## chalcopyrite MgSnAs<sub>2</sub>, T = 600 K
r2SCAN+rVV10 results
wavenumber below which vibrational modes carry 50% of the heat current: 34 cm⁻¹
wavenumber below which vibrational modes carry 90% of the heat current: 86 cm⁻¹